DFT results

## BrIOY₂ in No. 12
rev-vdW-DF2 results
enthalpy of formation: -2.4 eV/atom

## ordered Mg₀.₅Hg₀.₅O in No. 15, (001)-oriented surface, 5.3 Å thin film
HISS results
electron affinity (EA): 2.4 eV

## CGe₄Sn in No. 119, (100)-oriented surface, H-terminated 5.7 Å slab
r²SCAN+SOC results
ionization potential (IP): 4.0 eV

## keatite (O₂Si), Zn substituting for Si (Zn_Si) (site 1 of 2), substituted fraction x = 1/12
HSE06 hybrid DFT results
lattice parameter along the a axis: 7.453 angstrom
unit cell dimension c: 9.364 angstrom
mean distance between the dopant and its 4 nearest neighbours: 1.913 angstrom
per-atom volume change ΔV/V0: 1.190 %

## Ca₃Mg₄Y₂ in No. 164, (101̄0)-oriented surface, 9.5 Å thin film
MS-B86bl results
computed electronic band gap: 0.0 eV

## MnTaTi₄ in No. 12, (010)-oriented surface, 4.4 Å thin film
r2SCAN meta-GGA results
mean distance to the closest neighbouring atom: 2.410 angstrom
geometric slab thickness excluding atomic radii: 2.327 angstrom
minimum distance between any two atoms: 2.297 angstrom

## Pb2Sn2S3Te in P-1, (100) surface, 13.8 Å film
r2SCAN meta-GGA results
remark: doubtful: the cells may differ in a second way, such as a distortion that only some of them made, so their differences needn't come from the stated change
mean distance to the closest neighbouring atom: 2.745 angstrom

## MnPd9Au2 in P4/mmm, Cu substituting for Au, 1 in 4
HSE06 hybrid DFT results
density of states within about 0.4 eV of the Fermi energy: 0.468 states/eV per atom
largest on-site spin moment: 4.464 μ_B

## CoCuAl2 in Cmme
HSEsol results
V/N: 12 Å³/atom

## CHf₂N₄ in No. 164, (101̄1)-oriented surface, 5.7 Å thin film
rMS-RPBEl results
ionization potential (IP): 5.4 eV

## Hf2Ti3Rh in R-3m
HSE12s results
density of states within about 0.4 eV of the Fermi energy: 1.077 states/eV per atom

## Ge₂NiSr in No. 63, (001)-oriented surface, 4.2 Å thin film
SevenNet-l3i5 (machine-learned potential) results
surface energy per unit area: 0.7 J/m²